formula & space group & functional & remark & formation energy referenced to the R-3m phases of CoNi2Al4 and RhNi2Al4 [meV atom⁻¹] \\
\hline
CoRhNi4Al8 & P2/m & r2SCAN-L & doubtful: it includes the strain energy of another functional's geometry & 2.116 \\